## Cs$_{2}$NaWBr$_{6}$ (Fm$\bar{3}$m, No. 225)
r²SCAN+U results
calculated energy band gap: 3.29 eV

## EuMn$_{2}$Sb$_{2}$ (P$\bar{3}$m1, No. 164)
r2SCAN meta-GGA results
calculated energy band gap: 0.00 eV

## CuRhTeSe$_{3}$ (Pm, No. 6)
HSE06 hybrid DFT results
calculated energy band gap: 0.00 eV

## Hf$_{3}$Zr$_{3}$N$_{8}$ (R$\bar{3}$m, No. 166)
HSE06 hybrid DFT results
calculated energy band gap: 1.74 eV

## Tl$_{4}$TeO$_{5}$ (P4$_{1}$, No. 76)
DD-r²SCANH with spin-orbit coupling results
calculated energy band gap: 2.16 eV

## K$_{3}$P (P6$_{3}$/mmc, No. 194)
GW (G0W0@r²SCAN) results
calculated energy band gap: 1.10 eV

## RbAgHfF$_{6}$ (Cc, No. 9)
r2SCAN meta-GGA results
calculated energy band gap: 3.98 eV

## HfOs (Pm$\bar{3}$m, No. 221), no spin
DFT (PBE) results
calculated energy band gap: 0.00 eV

## SrAu$_{2}$F$_{8}$ (I422, No. 97)
HSE06 hybrid DFT results
calculated energy band gap: 4.38 eV

## Sc$_{6}$ZrAs$_{3}$ (P6$_{3}$mc, No. 186)
DFT (PBE) results
calculated energy band gap: 0.00 eV

## TiSnSe2S (Pnma)
HSE06+D3 results
calculated energy band gap: 0.71 eV

## KHgCd (Pmna, No. 53)
r2SCAN meta-GGA results
calculated energy band gap: 0.00 eV